DFT results

## monoclinic As3Sr2Zn2 (space group #12)
a learned potential, on slabs that it relaxed and DFT didn't results
⟨γ⟩_Wulff (MLIP-relaxed slabs, not DFT-relaxed): 0.73 J/m2
Wulff area fraction of the main facet family from slabs relaxed with a machine-learning potential but not with DFT: 29 %
flatness of the Wulff polyhedron based on surface slabs relaxed only with a machine-learned force field: 1.04
equilibrium crystal shape (ECS) elongation from MLFF-relaxed slabs without DFT relaxation: 1.166
sphericity of the equilibrium crystal shape from slabs relaxed with a machine-learning potential rather than DFT: 0.91